DFT results

Within r2SCAN, Al2MnPd9 (No. 164) (remark: doubtful: the cell and its end members may not have kept one structure) is found to have a MnPd3–AlPd3 mixing energy (Pm-3m endmembers as reference) of 0.963 meV per atom.

Within rVV10, AlMn2Pd9 (No. 164) (remark: doubtful: it includes the strain energy of another functional's geometry) is found to have a MnPd3–AlPd3 mixing energy (Pm-3m endmembers as reference) of -2.816 meV per atom.